Calculated properties

Task: estimate the r2SCAN with semicore states result for an O atom (bonded to 2 Ga and 2 Zn at 1.86 to 2.17 Å) in Ga-Zn-O in the amorphous phase (Ga:Zn at. ratio 1:2) (quenched, defect-free, sample ID 3) (remark: such values missed their lab check; a learned potential made the glass).
Answer: ¹⁷O C_Q -3.01 MHz

Q: What does LAK on r2SCAN geometries give for an O atom (bonded to 1 Ga and 3 Zn; 3.45 Å from the defect) at an O vacancy with one H 3.0 Å away (charge -1; as H on metal; the missing O was bonded to 2 Ga and 2 Zn; the metals nearest to the vacant site are Ga at 1.1 Å, Ga at 1.7 Å, Zn at 2.5 Å, Ga at 3.2 Å and Zn at 3.4 Å) in amorphous Ga-Zn oxide (Ga:Zn = 2:1) (remark: such values missed their lab check; a learned potential made the glass; metals trap two of the electrons; includes a lasting rearrangement of the glass; the sign means little, as η is near 1)?
A: The ¹⁷O C_Q is 3.51 MHz.

Q: What does LAK on r2SCAN geometries give for an O atom (of a hydroxyl; neighbours In at 2.09 Å (which has 6 O), In at 2.32 Å (6 O), In at 2.39 Å (7 O); H at 0.986 Å; 0.99 Å from the defect) at interstitial H (charge -1; as a hydroxyl; nearest metals In at 2.1 Å, In at 2.4 Å, In at 2.4 Å, In at 2.7 Å and In at 2.8 Å) in amorphous In-Ga oxide (In:Ga = 2:1) (remark: such values missed their lab check; a learned potential made the glass; the structure isn't a minimum in HSE06; it may ionize in a larger cell; metals trap two of the electrons, and in HSE06 such forms are almost never as stable as charge +1)?
A: The ¹⁷O C_Q is -6.51 MHz and the electric field gradient asymmetry parameter is 0.48.

Q: What does r2SCAN meta-GGA give for an O atom (bonded to 5 Zn; 3.06 Å from the defect) at interstitial H (charge -1; as H on metal; nearest metals Zn at 1.7 Å, Zn at 1.7 Å, Zn at 2.6 Å, Zn at 2.7 Å and Zn at 2.9 Å) in In-Zn-O in the amorphous phase (In:Zn at. ratio 1:2) (remark: such values missed their lab check; a learned potential made the glass; usually not the lowest form at this charge; includes a lasting rearrangement of the glass)?
A: The ¹⁷O C_Q is 1.96 MHz and the electric field gradient asymmetry parameter is 0.23.

Q: What does HSE06 on r2SCAN geometries give for an O atom (bonded to 1 In, 1 Ga and 2 Zn; 3.05 Å from the defect) at an O vacancy (charge +2; the missing O was bonded to 1 In and 2 Ga; nearest metals In at 2.2 Å, Ga at 2.4 Å, Ga at 2.8 Å, Ga at 2.9 Å and Zn at 3.0 Å) in amorphous InGaZnO_x (In/Ga/Zn molar ratio 1/3/2) (remark: such values missed their lab check; a learned potential made the glass)?
A: The ¹⁷O C_Q is 2.04 MHz.

Q: What does r2SCAN meta-GGA give for an O atom (bonded to 4 In; 3.05 Å from the defect) at an O vacancy holding two H (charge 0; as two H on metals; the missing O was bonded to 3 In and 1 Zn; nearest metals In at 2.0 Å, In at 2.1 Å, In at 2.4 Å, Zn at 2.7 Å and In at 3.3 Å) in In-Zn-O in the amorphous phase (In:Zn at. ratio 2:1) (remark: such values missed their lab check; a learned potential made the glass)?
A: The ¹⁷O C_Q is 2.63 MHz and the electric field gradient asymmetry parameter is 0.54.

Q: What does r2SCAN with semicore states give for an O atom (bonded to 3 Ga at 1.84 to 2.03 Å) (the higher in coupling of 2 such) in amorphous In-Ga oxide (In:Ga = 1:5) (defect-free, quenched sample 3) (remark: such values missed their lab check; a learned potential made the glass)?
A: The ¹⁷O C_Q is 5.36 MHz.

Q: What does r2SCAN meta-GGA give for an O atom (bonded to 1 In and 2 Ga; 3.57 Å from the defect) at an O vacancy (charge 0; the missing O was bonded to 1 In and 2 Ga; nearest metals Ga at 1.3 Å, In at 1.9 Å, Ga at 2.0 Å, Zn at 3.3 Å and Ga at 3.4 Å) in amorphous In-Ga-Zn oxide (In:Ga:Zn = 1:4:1) (remark: such values missed their lab check; a learned potential made the glass)?
A: The ¹⁷O C_Q is 5.22 MHz and the electric field gradient asymmetry parameter is 0.23.

Q: What does LAK on r2SCAN geometries give for an O atom (bonded to 3 In and 1 Zn; 2.77 Å from the defect) at interstitial H (charge -1; as H on metal; nearest metals Zn at 1.7 Å, Ga at 2.0 Å, Zn at 2.0 Å, Ga at 3.1 Å and Zn at 3.2 Å) in amorphous InGaZnO_x (In/Ga/Zn molar ratio 2/1/2) (remark: such values missed their lab check; a learned potential made the glass; usually not the lowest form at this charge)?
A: The ¹⁷O C_Q is -2.34 MHz.

Q: What does LAK on r2SCAN geometries give for an O atom (bonded to 2 Ga and 1 Zn; 2.87 Å from the defect) at an O vacancy (charge 0; the missing O was bonded to 1 In and 2 Ga; nearest metals Ga at 1.5 Å, In at 1.9 Å, Ga at 2.4 Å, Ga at 3.3 Å and Ga at 3.7 Å) in amorphous InGaZnO_x (In/Ga/Zn molar ratio 2/3/1) (remark: such values missed their lab check; a learned potential made the glass)?
A: The ¹⁷O C_Q is 4.86 MHz.

Task: estimate the HSE06 on r2SCAN geometries result for an O atom (neighbours Zn at 1.84 Å (which has 3 O), Zn at 1.89 Å (4 O), In at 2.07 Å (5 O); 2.65 Å from the defect) at an O vacancy (charge 0; the missing O was bonded to 3 In and 1 Zn; nearest metals In at 1.8 Å, In at 2.1 Å, Zn at 2.4 Å, In at 2.4 Å and Ga at 2.9 Å) in amorphous InGaZnO_x (In/Ga/Zn molar ratio 3/1/1) (remark: such values missed their lab check; a learned potential made the glass).
Answer: ¹⁷O C_Q 5.35 MHz and electric field gradient asymmetry parameter 0.11

Q: What does r2SCAN meta-GGA give for an O atom (bonded to 2 In and 1 Ga; 3.34 Å from the defect) at interstitial H (charge -1; as H on metal; nearest metals Zn at 1.7 Å, In at 2.0 Å, Ga at 3.0 Å, In at 3.3 Å and Zn at 3.4 Å) in amorphous InGaZnO_x (In/Ga/Zn molar ratio 3/2/1) (remark: such values missed their lab check; a learned potential made the glass; usually not the lowest form at this charge; includes a lasting rearrangement of the glass)?
A: The ¹⁷O C_Q is 6.08 MHz and the electric field gradient asymmetry parameter is 0.28.

Q: What does LAK on r2SCAN geometries give for an O atom (bonded to 3 Ga; 3.75 Å from the defect) at interstitial H (charge -1; as a hydroxyl; nearest metals Ga at 2.4 Å, Ga at 2.6 Å, In at 2.7 Å, Ga at 2.9 Å and In at 2.9 Å) in In-Ga-O in the amorphous phase (In:Ga at. ratio 1:2) (remark: such values missed their lab check; a learned potential made the glass; metals trap two of the electrons, and in HSE06 such forms are almost never as stable as charge +1; includes a lasting rearrangement of the glass)?
A: The ¹⁷O C_Q is 6.78 MHz.

Q: What does LAK on r2SCAN geometries give for an O atom (bonded to 1 In, 1 Ga and 1 Zn; 3.06 Å from the defect) at an O vacancy holding one H (charge +1; as H on metal; the missing O was bonded to 1 Ga and 3 Zn; nearest metals Zn at 1.7 Å, Zn at 2.1 Å, Ga at 2.7 Å, Zn at 2.7 Å and Ga at 3.5 Å) in amorphous InGaZnO_x (In/Ga/Zn molar ratio 1/3/6) (remark: such values missed their lab check; a learned potential made the glass)?
A: The ¹⁷O C_Q is 4.14 MHz.

Q: What does LAK on r2SCAN geometries give for an O atom (bonded to 2 In and 2 Zn; 2.92 Å from the defect) at an O vacancy with one H 3.2 Å away (charge -1; as H on metal; the missing O was bonded to 4 Zn; the metals nearest to the vacant site are Zn at 1.5 Å, Zn at 1.6 Å, Zn at 2.0 Å, Zn at 2.7 Å and Zn at 3.2 Å) in In-Zn-O in the amorphous phase (In:Zn at. ratio 1:3) (remark: such values missed their lab check; a learned potential made the glass; it may ionize in a larger cell; metals trap two of the electrons, and in HSE06 such forms are almost never as stable as charge +1)?
A: The ¹⁷O C_Q is 2.90 MHz.

Task: estimate the HSE06 on r2SCAN geometries result for an O atom (bonded to 1 In and 2 Ga; 3.74 Å from the defect) at interstitial H (charge +1; as a hydroxyl; nearest metals Ga at 2.2 Å, In at 2.6 Å, In at 3.0 Å, Ga at 3.1 Å and In at 3.2 Å) in amorphous In-Ga oxide (In:Ga = 3:1) (remark: such values missed their lab check; a learned potential made the glass).
Answer: ¹⁷O C_Q 4.95 MHz

Task: estimate the r2SCAN with semicore states result for an O atom (bonded to 1 In and 3 Zn at 2.00 to 2.12 Å) in amorphous InGaZnO_x (In/Ga/Zn molar ratio 1/1/4) (quenched, defect-free, sample ID 5) (remark: such values missed their lab check; a learned potential made the glass).
Answer: ¹⁷O C_Q 3.73 MHz

Task: estimate the r2SCAN meta-GGA result for an O atom (bonded to 2 In and 2 Zn; 2.74 Å from the defect) at an O vacancy with one H 3.1 Å away (charge -1; as H on metal; the missing O was bonded to 1 In, 1 Ga and 2 Zn; the metals nearest to the vacant site are In at 1.7 Å, In at 2.1 Å, Zn at 2.2 Å, Ga at 2.7 Å and Zn at 3.2 Å) in amorphous In-Ga-Zn oxide (In:Ga:Zn = 1:1:2) (remark: such values missed their lab check; a learned potential made the glass; metals trap two of the electrons, and in HSE06 such forms are almost never as stable as charge +1; includes a lasting rearrangement of the glass).
Answer: ¹⁷O C_Q -2.75 MHz and electric field gradient asymmetry parameter 0.56

Q: What does LAK on r2SCAN geometries give for an O atom (bonded to 4 Zn; 2.59 Å from the defect) at an O vacancy (charge 0; the missing O was bonded to 4 Zn; nearest metals Zn at 1.3 Å, Zn at 1.7 Å, Zn at 1.8 Å, Zn at 2.9 Å and Zn at 3.5 Å) in amorphous Ga-Zn oxide (Ga:Zn = 1:5) (remark: such values missed their lab check; a learned potential made the glass)?
A: The ¹⁷O C_Q is -1.78 MHz.

Task: estimate the r2SCAN with semicore states result for an O atom (bonded to 4 Zn at 1.90 to 2.36 Å) in In-Zn-O in the amorphous phase (In:Zn at. ratio 1:1) (quenched, defect-free, sample ID 5) (remark: such values missed their lab check; a learned potential made the glass).
Answer: ¹⁷O C_Q 2.38 MHz

Task: estimate the r2SCAN meta-GGA result for an O atom (bonded to 2 In and 1 Ga; 2.87 Å from the defect) at interstitial H (charge +1; as a hydroxyl; nearest metals In at 2.5 Å, In at 2.5 Å, In at 2.8 Å, In at 3.0 Å and In at 3.3 Å) in amorphous InGaZnO_x (In/Ga/Zn molar ratio 4/1/1) (remark: such values missed their lab check; a learned potential made the glass).
Answer: ¹⁷O C_Q 4.32 MHz and electric field gradient asymmetry parameter 0.83

Task: estimate the r2SCAN meta-GGA result for an O atom (bonded to 4 Ga; 3.58 Å from the defect) at an O vacancy (charge +2; the missing O was bonded to 3 Ga; nearest metals Ga at 1.7 Å, Ga at 2.0 Å, Ga at 2.8 Å, Ga at 3.3 Å and Ga at 3.3 Å) in amorphous Ga2O3 (remark: such values missed their lab check; a learned potential made the glass; includes a lasting rearrangement of the glass).
Answer: ¹⁷O C_Q 2.07 MHz and electric field gradient asymmetry parameter 0.20

Q: What does HSE06 on r2SCAN geometries give for an O atom (bonded to 2 Ga and 1 Zn; 3.19 Å from the defect) at interstitial H (charge -1; as a hydroxyl; nearest metals Zn at 2.4 Å, Zn at 2.4 Å, Zn at 2.5 Å, Zn at 2.6 Å and Ga at 2.7 Å) in Ga-Zn-O in the amorphous phase (Ga:Zn at. ratio 1:1) (remark: such values missed their lab check; a learned potential made the glass; metals trap two of the electrons; includes a lasting rearrangement of the glass)?
A: The ¹⁷O C_Q is 6.52 MHz.

Task: estimate the r2SCAN with semicore states result for an O atom (bonded to 1 In, 1 Ga and 2 Zn at 1.90 to 2.17 Å) in amorphous InGaZnO_x (In/Ga/Zn molar ratio 5/1/3) (quenched, defect-free, sample ID 6) (remark: such values missed their lab check; a learned potential made the glass).
Answer: ¹⁷O C_Q 2.86 MHz